formula & system & method & remark & Bader effective charge of carbon in the ground state [e] & Bader atomic charge q(C) in the core-hole final state, hole charge counted [e] & increase in the adsorbate's Bader electron population with the core hole (an overestimate of the charge transfer) \\
\hline
α-cristobalite SiO$_2$(101) surface with 4.9 single silanol groups per nm² & C atom (in C12H34N4Zr; bonded to 3 H and C; C-C 1.52 Å) of reacted Zr(NEtMe)4 (turned into C12H34N4Zr (with H2 from the slab, on O)), coverage 0.61 per nm² & r²SCAN on r²SCAN+rVV10 geometries & other products may be lower & -0.03 & -1.09 & 0.07 \\
pristine Ru(0001) & C atom (bonded to 2 O and C) of intact adsorbed EtCOOH, coverage 0.99 per nm² & r²SCAN on r²SCAN+rVV10 geometries & - & 1.55 & 0.36 & 0.91 \\